First-principles data

Formula, Space group, Method, Heat of formation [eV/atom]
ordered Mg0.25Zn0.75S, No. 161, DFT-r2SCAN, -0.9
Al6 Ba3 La6 O35 Re4 Sr6, No. 12, DFT-r2SCAN, -3.0